Calculated properties

1. gas-phase dissociative electron attachment e⁻ + AsMe2(NEtMe) → AsMe2⁻ + NEtMe: ωB97M-V//ωB97X-D3(BJ) (remark: not checked against measurements) thermochemical reaction threshold ΔE(0 K) 1.74 eV
2. dissociation of adsorbed TiI4 into adsorbed TiI3 and I on the Ti-covered, Al-terminated Al3Ti(110) surface (17.9 Ti nm⁻²), 1.4 nm² cell: rev-vdW-DF2 (remark: this method missed its lab check on clean surfaces' barriers; the program warned about an electronic state) transition-state energy relative to the gas-phase reactant -7.07 eV, transition-state energy relative to that on the clean surface, both referenced to the gas phase -4.73 eV
3. alpha-aluminum oxide (space group R-3c, #167), Cu_i–La_Al, charge +3, spin 1, about C1 symmetry, nucleus: La with 9 O at 2.12 to 2.89 Å, part of the defect, 4.09 Å from the atom with the most spin: r²SCAN on HSE06 geometries atomic spin population (Voronoi partitioning) 0.005 electrons
4. glassy In2O3, O atom (bonded to 4 In; 2.72 Å from the defect) at an O vacancy (charge 0; the missing O was bonded to 4 In; nearest metals In at 1.7 Å, In at 2.2 Å, In at 2.3 Å, In at 2.6 Å and In at 3.8 Å): DFT (r2SCAN) (remark: such values missed their lab check; a learned potential made the glass; it may ionize in a larger cell; includes a lasting rearrangement of the glass; the sign means little, as η is near 1) electric quadrupole coupling constant C_Q of the O-17 nucleus 4.09 MHz, ηQ 0.95
5. 2D SnSiTe2 (SnS prototype), top Si+Te, bottom Sn+Te, in a form with the polar displacement along the diagonal, on its own relaxed lattice: DFT (r2SCAN) (remark: not checked against measurements; the gap closes away from the polar form, so it's sensitive to the k-mesh) relative energy (polar phase set to zero) 53.73 meV per 4-atom cell
6. (110) face of zinc-blende ZnS covered with one H2S per outermost zinc atom, with one in three molecules dissociated into SH and H, band of the S-H stretch of weakly hydrogen-bonded SH bonded to three Zn (2 modes per cell), 1.2 nm² cell: DFT (PBEsol) (remark: not checked against measurements; rough, from few k-points) integrated IR absorption intensity per cell, summed over both in-plane polarisations 750 km/mol
7. amorphous Si2N2O, reaction Si-O + CH3OH → Si-OCH3 + H-O of one molecule with one Si-O bond, at one 1.61 Å bond picked as typical, with the attacked Si bonded to 3 O and 1 N, and the leaving O to 2 Si at an angle of 114° to the bond, in the product: r²SCAN+rVV10 (remark: a learned potential made the glass; the attacked bond doesn't fully break) distance between the attacked Si and the leaving O 1.76 Å, r(Si_attacked–O_molecule) 1.69 Å, distance between the attacking molecule's oxygen and the transferring hydrogen 3.39 Å, d(O_leaving–H_transferred) 1.03 Å
8. HCOO adsorbed on Rh(111) precovered with 1.9 acac per nm², 1.57 nm² cell, acac: acetylacetonate: optB88-vdW//rev-vdW-DF2 (remark: the same calculation in rev-vdW-DF2 missed its lab check on clean surfaces; the clean surface's cell may differ in width) ΔΔE_ads vs. clean surface (positive = weaker binding) -0.12 eV
9. N vacancy with added Cl near the interface of SiO2 on the polar faces of GaN, 1.3 Å into the GaN from interface 1, the Ga face, (0001), of GaN against SiO2: DFT (r2SCAN) (remark: one site in one model; shallow levels aren't counted) stable defect charge at EF − EV = 0, with EV that of GaN 2 e, stable charge state at the CBM of GaN 0.00 e
10. Nb substituting for Ru in amorphous Ru50Ta50, mean over sites: PBEsol on r²SCAN geometries (remark: not checked against measurements; a learned potential made the glass; only 1 site gave a value; sites were chosen for an easy hop of the host's atom) attractive interaction energy with a neighbouring Ru vacancy (negative if repulsive) 0.01 eV
11. Si-N bond-breaking reaction in wet etching of silicon nitride (modeled as a Si(NH2)2(OH)-N(SiH3)2 cluster) by aqueous HF2⁻ with NH4⁺, 3 further explicit waters, etchant at 1 mol/L, its parts already together, associative path: ωB97M-V/C-PCM//B3LYP-D4 (remark: this method missed its lab check) relative free energy of the product complex (PC) at 25 °C, with the sum of the isolated reactants set to zero -42.9 kJ mol⁻¹
12. diamond cubic Si (space group Fd-3m), Te on Si's site next to Te on Si's site, in its lowest form at each charge: hybrid DFT (HSE06) relaxation volume (charge state +2, electron reservoir at the VBM) 26.0 Å³, Ω_rel for q = +2 with EF at the conduction-band minimum 20.3 Å³, biaxial strain coefficient of the formation energy ((001) plane, tensile strain positive) in charge state +2, Fermi energy at the valence-band maximum -200 meV/%, strain derivative of the defect formation energy for uniaxial stress along [110] (tensile strain positive), charge state +2, EF at the VBM, minimum over defect orientations -117 meV/%, upper limit over orientations of the formation energy vs. tensile strain slope, uniaxial stress along [110], charge +2, Fermi energy at the valence band edge -69 meV/%
13. aqueous [Mg(C10H12N2O8)(H2O)]²⁻ ion, distorted octahedral, singlet, ligand bound by 2 amine N and 3 carboxyl O; ligand, in any protonation state: ethylenediaminetetraacetate: ωB97M-V/SMD//B3LYP-D4 with no outer waters ε_HOMO -9.307 eV, E(LUMO) (may correspond to a diffuse state) 0.820 eV, continuum-model energy of solvation -746.3 kJ mol⁻¹, magnitude of the dipole moment with the center of mass as origin 13.84 D
14. the reaction AlCl3* → AlCl2* + Cl* on Al-terminated θ-CuAl2(001) precovered with 6.8 I per nm², 1.46 nm² cell: rev-vdW-DF2 (remark: this method missed its lab check on clean surfaces' barriers; the saddle has no imaginary mode on a rigid slab; the surface itself rearranges; the layer rearranges into a higher form than its reference, and a lower one may exist; any barrier to entering the layer is left out) transition-state energy relative to the gas-phase reactant 0.26 eV
15. HfZrO4 (HZO) (space group Pc, #7), Al_Zr–Al_Hf, polar orthorhombic phase, Hf and Zr in alternate (001) planes, charge -1, spin 1/2, about C1 symmetry, nucleus: Zr with 7 O at 2.01 to 2.40 Å, 2.4 Å from the atom with the most spin: PBEsol on HSE06 geometries (remark: this charge is never the stable one) ⁹¹Zr quadrupole coupling constant CQ -46.5 MHz, atomic spin population (Voronoi partitioning) -0.006 electrons
16. TiN(001)/a-Al2O3/TiN(001) stack with 5.2 extra O atoms per nm², O vacancy (2.1 Å into the amorphous Al2O3 from the electrode's outer plane; nearest its centre are O at 2.0 Å, Al at 2.1 Å and Ti at 2.3 Å) in a stack: PBEsol on r²SCAN geometries (remark: atoms' shifts narrowly missed their lab check; one small model of the interface; the stack has a lower, rebuilt form) N 1s ΔBE due to the defect (initial state, single atom, r = 3.2 Å from the defect centre) 0.16 eV, Al 2p ΔBE due to the defect (initial state, single atom, r = 3.2 Å from the defect centre) 0.58 eV, change in O 1s binding energy on introducing the defect (initial-state model, single atom, lower in value of 2 kinds of site 3.3 Å from the defect centre) 0.29 eV, initial-state O 1s BE shift due to the defect for the atom with the higher of 2 distinct values 3.3 Å from its center 0.40 eV